DFT results

[DFT (PBEsol)] Sr2PdAg (R3m): lowest q = 0 optical phonon frequency ν_opt (minus sign if imaginary) = 66.54 cm^-1
[DFT (r2SCAN)] Lu2Mn3NiSn4 (C222), on the lattice of Lu2Mn3NiGe4 (remark: doubtful: a control may not isolate what it is meant to, or may not be quite as described): electronic DOS in a window of about ±0.2 eV centered on the Fermi energy = 0.561 states/eV per atom, spin polarization P close to the Fermi level = -17.79 %, maximum local spin moment = 3.095 μ_B
[PBEsol+DMFT] W3VSi2C6 (P3m1), at 5 GPa: calculated energy gap = 0.00 eV
[hybrid DFT (HSE06)] LiYRhSb (F-43m): calculated minimum direct band gap = 1.340 eV
[DFT (LDA)] Pd3CuAu2In6 (R-3): atomic volume = 19.6 A^3/atom
[WC] GdSnN (P4/nmm): net magnetic moment μ = 2.19 μB per atom
[PET-MAD-S 1.6 (machine-learned potential)] Ca2AlSn3Ge4 (Cm) (remark: doubtful: it relaxed to a cell whose proportions differ from the given one's by over 8%): compression modulus = 45 GPa
[SevenNet-0 (machine-learned potential)] ZrW2B2 (I4/mmm) (remark: without LO-TO splitting): maximum zone-center phonon frequency (no LO-TO splitting) = 521 cm^-1
[DFT (r2SCAN)] BeAgAuGeO4 (I-4): mass density = 7.865 g/cm3, nearest-neighbor distance averaged over all atoms = 1.848 Å, lattice parameter a = 4.943 Å, unit-cell parameter c = 7.785 Å, average bond length from Ag to its 4 closest atoms = 2.406 Å, average bond length from Au to its 4 closest atoms = 2.416 Å
[hybrid DFT (HSE06)] V2SSe2Te (P3m1): net magnetic moment μ = 0.44 μB per atom
[hybrid DFT (HSE06)] SrCaAl2Si2O8F2 (C2): calculated energy gap = 7.15 eV
[PET-OMat-S (machine-learned potential)] BaAs (P-62m): formation enthalpy = -1.04 eV atom⁻¹
[DFT (r2SCAN)] Zr5Si (R32) (remark: without LO-TO splitting): maximum zone-center phonon frequency (no LO-TO splitting) = 316 cm^-1
[DFT (PBEsol)] Co2IrSi3 (P4/mmm): formation enthalpy = -0.47 eV atom⁻¹
[hybrid DFT (HSE06)] SnAlF5 (Immm): calculated minimum direct band gap = 5.373 eV
[DFT (PBEsol)] ordered ZnSn0.5Ge0.5Sb2 (I-4): lowest q = 0 optical phonon frequency ν_opt (minus sign if imaginary) = 44.98 cm^-1